Simulation summary

At the HSE06-D3(BJ)//r2SCAN+rVV10 with a ωB97M-V cluster correction level, the reaction O-SiH2Me* + H2O → O-SiHMe(OH)* + H2 (co-reactant's ligand exchange; following O-H* + SiH3Me → O-SiH2Me* + H2; the grafted Si is bonded to one O of the surface) on α-cristobalite SiO2(101) surface with 4.9 single silanol groups/nm² (1.63 nm² supercell) (remark: not checked against measurements) shows an E_ads before reaction (negative = bound) of -0.65 eV, an energy of the separated products relative to the separated reactants of -1.37 eV, an energy of reaction with all products still adsorbed, relative to the isolated reactants of -1.44 eV and a desorption energy E_des of the gaseous product of 0.08 eV.